Simulation summary

* Co8MoNbTa2 [P3m1, trigonal]: DFT (PBE) DOS near EF (about ±0.4 eV) 1.480 states/eV per atom, spin polarization near the Fermi level -11.66 %, maximum local spin moment 1.129 μB
* O6PbSrTi2 [P4/mmm, tetragonal], shear strain of +4.5% between the [110] and [001] directions: AM05 calculated band gap Eg 1.79 eV [lab value: Pb0.5Sr0.5TiO3 (alloy): optical gap 3.55 eV (film)]
* B2Ga2N3P [P3m1, trigonal], in the unit cell of Al2B2N3P: PBE+D3(BJ) DOS near EF (about ±0.2 eV) 0.213 states/eV per atom
* NiO8Pb2V2 [P21/m, monoclinic]: PBE+U maximum local spin moment 1.760 μB